Simulation summary

- KGeO$_6$I (#149), neutral O vacancy ($\mathrm{V_{O}}$), 27-atom cell, chemical potentials of the pure elements: PBEsol+D3(BJ) (remark: doubtful: it includes the strain energy of another functional's geometry) defect formation energy 1.70 eV
- zinc-blende barium sulfide: r2SCAN VRH shear modulus G 3.64 GPa, polycrystalline Young's modulus (Hill) 10.48 GPa, c$_{11}$ 30.60 GPa, c$_{12}$ 28.28 GPa, c$_{44}$ 7.43 GPa, Hill-averaged Poisson ratio 0.440
- Ag$_5$Al$_3$ (#115), neutral B interstitial ($\mathrm{B_{i}}$), cell size N$_{atoms}$ = 32: OFR2 N(E) within ~0.4 eV of E$_F$ 0.294 states/eV per atom
- Ba$_4$Pd$_3$ (#220), Li at the Pd position ($\mathrm{Li_{Pd}}$), substituted fraction x = 1/12: r2SCAN (remark: doubtful) substitution energy E$_{sub}$ 1.62 eV
- Ca$_2$CdO$_3$ (#164): HSE06 lattice parameter along the a axis 3.393 angstrom, unit cell dimension c 8.183 angstrom, density ρ 4.896 g/cm³, mean NN distance 2.380 angstrom, minimum atomic pair distance r$_{min}$ 2.373 angstrom
- Cs2CuMnCl6 (I4/mmm), (100) surface, 14.4 Å film: PBEsol magnetization M 0.40 μB per atom
- La$_2$PdNiSb$_2$ (#187), (11$\bar{2}$0) facet, t$_{film}$ = 4.5 Å: PBEsol E$_{surf}$ 1.06 J m⁻²
- CsFe2Se3 (Cmcm), (110) surface, 7.4 Å film: PBEsol magnetization M 0.20 μB per atom